monoclinic TaFeSe₃ (P2₁/m) by r²SCAN+rVV10 => volume 21.9 Å³/atom
rhombohedral GaBiO₃ (R3c), neutral O monovacancy (V_O) by r²SCAN+rVV10 => change of the net moment by a vacancy 0.00 μB
C6H6ON2S2 (P21) by r²SCAN+rVV10 => shear modulus 5 GPa, Young's modulus 13 GPa
tetragonal Al₂GeTe (I4̄2d), (110) surface plane by the study of adsorption in HSE06 (starting from r²SCAN+rVV10's structures) => adsorption energy of CO by HSE06 -0.46 eV
PrRhAl (Pnma) by r2SCAN => shear modulus 26 GPa, Young's modulus 70 GPa
AlNb₂C MAX phase (P6₃/mmc), neutral Al monovacancy (V_Al) by r2SCAN => change of the net moment by a vacancy 0.00 μB
triclinic RuZr₁₅O₃₂ (P1) by HSE06 => calculated band gap 2.76 eV
monoclinic ZrSc₂ (C2/m) by r²SCAN+rVV10 => formation energy 0.00 eV/atom
FeCoB (Ima2) by r2SCAN => net magnetic moment 1.24 μB/atom
orthorhombic AgRbO₂ (Cmcm) by r2SCAN => bulk modulus 32 GPa
monoclinic Ti₂Sc₂O₇ (C2/m), vanadium replacing Ti by the study of a defect (r²SCAN, against HSE06's band edges) => defect's formation energy in mid-gap, under the growth that favours it -0.44 eV, defect's formation energy in mid-gap on its cheapest site, under the growth that favours it -0.44 eV
tetragonal Cu₂BiO₄ (I4₁/a), (211) surface plane by r2SCAN (remark: may be polar) => surface energy 0.85 J/m2